First-principles data

According to r²SCAN, tantalum monoboride (space group I4₁/amd, #141) (slab: large) (remark: +1.16 eV on another face) has a hydrogen adsorption energy minus nitrogen adsorption energy with the r2SCAN meta-GGA functional of 1.57 eV.
At the r²SCAN level, MoMgB₄ (space group Pbam, #55) (remark: +0.11 eV on another face) shows a hydrogen adsorption energy minus nitrogen adsorption energy with the r2SCAN meta-GGA functional of 0.83 eV.